Within HSE06 hybrid DFT, Cd3ZnS3Se (Pm) is found to have a computed smallest direct gap of 2.239 eV.